First-principles data

monoclinic Y5V2O12 in #12 | r2SCAN+U | electron density of states mass: 7.9 m_e | effective density of conduction states at 300 K: 5.6e+20 per cm³ | distance to the next conduction band of its spin: 0.39 eV | hole mass: 9.4 m_e | hole density of states mass: 10 m_e | effective density of valence states at 300 K: 8e+20 per cm³